DFT results

According to LAK on r2SCAN geometries, an O atom (bonded to 2 In and 1 Ga; 3.45 Å from the defect) at an O vacancy (charge +2; the missing O was bonded to 3 Ga; nearest metals Ga at 2.2 Å, Ga at 2.2 Å, Ga at 2.8 Å, Ga at 2.9 Å and Ga at 3.5 Å) in amorphous In-Ga-O with In:Ga = 1:1 (remark: such values missed their lab check; a learned potential made the glass) has an oxygen-17 quadrupolar coupling C_Q of 5.71 MHz.
At the HSE06 on r2SCAN geometries level, an O atom (bonded to 3 In and 1 Ga; 3.19 Å from the defect) at interstitial H (charge -1; as a hydroxyl; nearest metals Ga at 2.4 Å, In at 2.7 Å, Ga at 2.8 Å, Ga at 3.0 Å and Ga at 3.0 Å) in amorphous oxide with a metal composition of In:Ga:Zn = 3:2:1 (remark: such values missed their lab check; a learned potential made the glass; metals trap two of the electrons, and in HSE06 such forms are almost never as stable as charge +1) shows an oxygen-17 quadrupolar coupling C_Q of 1.26 MHz.
According to HSE06 on r2SCAN geometries, an O atom (bonded to 4 Zn at 1.92 to 1.99 Å) in amorphous oxide with a metal composition of In:Ga:Zn = 1:1:4 (defect-free, melt-quenched sample 6) (remark: such values missed their lab check; a learned potential made the glass) has an oxygen-17 quadrupolar coupling C_Q of 1.77 MHz.
According to HSE06 on r2SCAN geometries, an O atom (bonded to 2 In and 1 Ga at 1.82 to 2.20 Å) in amorphous In-Ga-O with In:Ga = 3:1 (defect-free, melt-quenched sample 7) (remark: such values missed their lab check; a learned potential made the glass) has an oxygen-17 quadrupolar coupling C_Q of 3.84 MHz.
At the r2SCAN meta-GGA level, an O atom (bonded to 1 In and 2 Ga; 2.47 Å from the defect) at an O vacancy holding one H (charge -1; as H on metal; the missing O was bonded to 2 In and 1 Ga; nearest metals In at 1.6 Å, Ga at 2.4 Å, In at 2.4 Å, Ga at 2.8 Å and Zn at 3.1 Å) in amorphous oxide with a metal composition of In:Ga:Zn = 2:3:1 (remark: such values missed their lab check; a learned potential made the glass; metals trap two of the electrons, and in HSE06 such forms are almost never as stable as charge +1) shows an oxygen-17 quadrupolar coupling C_Q of 5.79 MHz and an EFG tensor asymmetry of 0.52.
At the r2SCAN meta-GGA level, an O atom (bonded to 3 Ga; 2.88 Å from the defect) at interstitial H (charge -1; as H on metal; nearest metals Ga at 1.7 Å, In at 1.8 Å, Ga at 2.3 Å, In at 2.8 Å and Ga at 3.6 Å) in amorphous In-Ga-O with In:Ga = 1:5 (remark: such values missed their lab check; a learned potential made the glass; usually not the lowest form at this charge) shows an oxygen-17 quadrupolar coupling C_Q of 3.15 MHz and an EFG tensor asymmetry of 0.89.
At the LAK on r2SCAN geometries level, an O atom (bonded to 2 In and 2 Zn; 3.00 Å from the defect) at an O vacancy (charge +2; the missing O was bonded to 1 In and 3 Zn; nearest metals Zn at 2.1 Å, Zn at 2.3 Å, In at 2.6 Å, Zn at 2.9 Å and Zn at 2.9 Å) in amorphous In-Zn oxide (In:Zn = 1:2) (remark: such values missed their lab check; a learned potential made the glass; the sign means little, as η is near 1) shows an oxygen-17 quadrupolar coupling C_Q of 2.46 MHz.
At the HSE06 on r2SCAN geometries level, an O atom (bonded to 3 In and 1 Ga; 3.29 Å from the defect) at an O vacancy (charge +2; the missing O was bonded to 2 In and 1 Ga; nearest metals Ga at 2.1 Å, In at 2.2 Å, In at 2.3 Å, In at 3.2 Å and Zn at 3.3 Å) in amorphous oxide with a metal composition of In:Ga:Zn = 3:1:1 (remark: such values missed their lab check; a learned potential made the glass; includes a lasting rearrangement of the glass) shows an oxygen-17 quadrupolar coupling C_Q of 2.89 MHz.